First-principles data

## LiCuFBr (space group R3m, No. 160)
PBE0 results
theoretical energy gap: 3.07 eV